Computed values

| crystal | system | theory | remark | separation of cation layers 1 and 2 (layer 1 outermost, mean of the two faces) [Å] | separation of cation layers 2 and 3 (layer 1 outermost, mean of the two faces) [Å] | separation of cation layers 3 and 4 (layer 1 outermost, mean of the two faces) [Å] |
|---|---|---|---|---|---|---|
| a free-standing (001) film of 6 cation layers cut from antipolar orthorhombic (Pbca) ZrO2 | indexed on a 10.1 × 5.3 × 5.1 Å cell, bare | r²SCAN+rVV10 | not checked against measurements | 2.503 | 2.543 | 2.540 |